Compound & Space group & Functional & Result \\
\hline
Si$_{5}$C$_{3}$ & I$\bar{4}$2m & PBEsol & formation energy 0.07 eV per atom \\
Ti$_{4}$Rh$_{3}$Au$_{5}$ & C2/m & PBEsol & density of states within about 0.4 eV of the Fermi level 1.013 states/eV per atom; shear modulus (Hill average) 64.89 GPa; Young's modulus (Hill average) 174.7 GPa; highest zone-centre vibration of the computed cell 260.5 cm⁻¹; energy of mixing from TiRh2 and TiAu2 in the Cmmm structure -18.86 meV/atom; Poisson's ratio (Hill average) 0.346 \\
CsAuSe$_{2}$O$_{8}$ & P$\bar{1}$ & HSE06 & theoretical band gap 3.62 eV \\
caesium graphite & P6/mmm & PBEsol & density of states within about 0.2 eV of the Fermi level 0.218 states/eV per atom \\